Simulation summary

Within r²SCAN+rVV10, the etch step (*N)2SiF2 + HCl(g) + H2O(g) → (*N)SiClF2 + *NH + H2O(g) (HCl breaking the Si-N back bond, with H2O as the proton's relay; once the site has reacted with 1 HF; the site also has a dative bond to *NH2) on (0001)-oriented β-Si₃N₄ covered by NH₂ and NH species at respective areal densities of 6.0 and 6.0 per nm² (periodic slab with a lateral area of 1.50 nm²) is found to have a length of the newly formed Si–Cl bond in the product of 2.43 angstrom and a length of the newly formed N–H bond in the product of 1.02 angstrom.
The etch step (*Si)2(*SiH)Si(OCH3) + HCl(g) → (*Si)2SiCl(OCH3) + *SiH2 (HCl breaking the Si-Si dimer bond) on H/Si(100)-(2×1) with H-Si-Si-H dimers (periodic slab with a lateral area of 1.18 nm²) was studied in r²SCAN+rVV10, where its length of the newly formed Si–Cl bond in the product equals 2.08 angstrom and its length of the newly formed Si–H bond in the product equals 1.48 angstrom.